* SrHfSe6, two-dimensional structure: PBE (remark: doubtful) D(E) averaged from about 0.4 eV below to about 0.4 eV above EF 0.376 states/eV per atom
* PtPd3Ni2Si3 (Amm2), neutral Ni vacancy, 36-atom cell: r2SCAN D(E) averaged from about 0.4 eV below to about 0.4 eV above EF 0.233 states/eV per atom
* YScN2 (P4/mmm), (110) surface, 11.7 Å film: PBE (remark: doubtful: the gap is so narrow that the bands may be crossed or inverted) calculated min. direct gap 0.019 eV
* HfTiS2Se2, Bi substituting for Hf in a sheet, 16.7% Bi: rev-vdW-DF2 D(E) averaged from about 0.4 eV below to about 0.4 eV above EF 0.144 states/eV per atom
* TiWCN (P3m1), Zr(Ti) center, 25% Zr-doped: PBEsol (remark: doubtful) total spin moment per cell 0.057 μ_B
* Au3Cu (Pm-3m), Zn(Cu) center, substituted fraction x = 1/8: PBEsol substitution energy -0.45 eV
* V2Mn (P-3m1): LDA D(E) averaged from about 0.2 eV below to about 0.2 eV above EF 0.751 states/eV per atom, avg. Fermi velocity vF 4.081 10⁵ m/s
* (0 0 1)-oriented V2NbTa2C5 surface (Immm), 15.3-Å-thick slab: SevenNet-l3i5 (machine-learned potential) γ_surf 2.83 J/m^2
* 2H-SiC (P63mc), (10-10) surface, 8.0 Å film, hydrogen-capped: HSE06@PBE calculated bandgap 3.98 eV [expt.: bulk SiC (2H, P63mc): band gap 3.33 eV]
* (1 1 0)-oriented chalcopyrite CuInSe2 surface, 8.2-Å-thick slab: LDA electron affinity 4.65 eV [expt.: CuInSe2 (I-42d): electron affinity 4.58 eV]
* ordered InGaMg0.5Cd0.5O4 (Pm): MACE-MPA-0+D3(BJ) (machine-learned potential) vt (polycrystal) 2.745 km/s, ΘD (elastic) 396.6 K
* Be2Mg2ZnO5 (Imm2): PBEsol average volume per atom 9.6 A^3/atom